* YZrAs (I4/mmm): DFT (r2SCAN) enthalpy of formation -1.15 eV atom⁻¹
* gamma′-trinickel aluminide, niobium substitutional on aluminum, 1 of 8 replaced: HISS N(E) within ~0.4 eV of E$_{F}$ 0.193 states/eV per atom, near-E$_{F}$ spin polarization -14.32 %, maximum site-projected spin moment 0.382 Bohr magnetons
* BaY$_{2}$S$_{3}$ (P-3m1, #164), (10-10) surface plane, 3.4 Å slab: hybrid DFT (HSE06) calculated band gap E$_{g}$ 0.00 eV
* CdHgS$_{2}$ (R3m, #160), (11-20) surface plane, 4.1 Å slab: HSE06@PBE calculated E$_{g}$^dir 2.478 eV
* chalcopyrite ZnSnP2 (I-42d), V substituting for Sn, 1 in 8: hybrid DFT (HSE06) calculated energy separation between the highest filled and lowest empty states 0.856 eV, total spin moment per cell 1 Bohr magnetons, maximum site-projected spin moment 1.194 Bohr magnetons
* Sc$_{2}$SbSe (R-3m, #166), (10-10) surface plane, 10.2 Å slab: DFT (PBEsol) N(E) within ~0.2 eV of E$_{F}$ 0.660 states/eV per atom
* BeCu$_{2}$I$_{4}$ (I-42m, #121): r2SCAN+D4 calculated E$_{g}$^dir 2.807 eV
* MgGa$_{5}$ (R32, #155), neutral gallium on the magnesium site, supercell of 24 atoms: HISS N(E) within ~0.4 eV of E$_{F}$ 0.309 states/eV per atom
* monoclinic lanthanum niobate, ruthenium substitutional on niobium, doped with 25% ruthenium: hybrid DFT (HSE06) calculated energy separation between the highest filled and lowest empty states 1.856 eV, total spin moment per cell 1 Bohr magnetons, maximum site-projected spin moment 0.555 Bohr magnetons
* InAlS$_{3}$ (C2/m, #12), two-dimensional structure, 2-layer-thick film: HSE06+D3 average nearest-neighbour interatomic distance 2.309 Å, thickness d from the bottommost to the topmost atom 17.92 Å, average layer-to-layer distance 10.01 Å
* NaTl3Br4 (Cmmm), neutral Tl vacancy (site 2 of 2), 32-atom cell, from the pure elements: hybrid DFT (HSE06) (remark: doubtful: it includes the strain energy of another functional's geometry) formation energy 2.15 eV
* Sc$_{8}$Si$_{4}$TeSe$_{3}$ (R-3m, #166): DFT (r2SCAN) E$_{mix}$ (ref. Sc$_{2}$SiTe and Sc$_{2}$SiSe, both R-3m) 13.28 meV/atom
* La$_{6}$InPb$_{2}$ (P-62m, #189): r2SCAN+SOC mean atomic volume 34.4 Å3/atom
* 4H(b)-tantalum diselenide, bismuth substitutional on tantalum (site 1 of 2), 1 of 16 replaced: DFT (r2SCAN) (remark: doubtful: it includes the strain energy of another functional's geometry) energy of substitution 3.31 eV
* copper sulfate (P-42c, #112), (1 0 1) surface plane, 3.9 Å slab: DFT (PBEsol) EA 6.87 eV
* InAlBP3 (Pmn21): r2SCAN+SOC (remark: doubtful: it includes the strain energy of another functional's geometry) enthalpy of formation -0.31 eV atom⁻¹